With SG4, we obtain for Sb4Te3 in R-3m (+3.6% shear strain between [11-20] and [0001]) an energy relative to the unstrained cell of 6.138 meV/atom and a shear stress of 1.794 GPa.
With PET-OMAD-S (machine-learned potential), we obtain for Pb$_6$CdS$_7$ in I4/mmm (+1% biaxial (001) strain at constant perpendicular cell length) an energy relative to the unstrained cell of 2.069 meV/atom and a mean in-plane stress, positive in tension of 1.290 GPa.